monoclinic HfO2, Ni_Hf defect, overall spin moment 1 μB when the defect charge is +1, 2 μB when it is 0
functional: HSE06
remark: the same atoms are lower as another defect; the spin is unsure; the host also self-traps holes; such energies were too low in their lab check
vertical photoionisation energy for hole release from charge state +1: 1.82 eV